First-principles data

We ran GGA-PBEsol on ZnSnF6 (zinc hexafluorostannate) in R-3, rhombohedral (+3% (0001) biaxial strain) and found that its energy relative to the unstrained cell is 1.726 meV/atom and its mean in-plane stress, positive in tension is 0.668 GPa.
We ran PBEsol+D3 on cesium indium oxide (CsInO2) in R-3m, rhombohedral and found that its elastic constant C33 is 171.3 GPa, its elastic constant C44 is 36.05 GPa, its Poisson's ratio (Hill average) is 0.284, its longitudinal speed of sound in a polycrystal is 4.778 km/s, its transverse speed of sound in a polycrystal is 2.624 km/s and its elastic Debye temperature is 342.4 K.
When AsBSi2 in I-42d, tetragonal (+1.5% (001) biaxial strain) is calculated with r²SCAN+D3(BJ), the volume is 16.3 Å³/atom.
We ran DFT-LDA on Ga2S2Te in I41md and found that its computed band gap is 1.87 eV.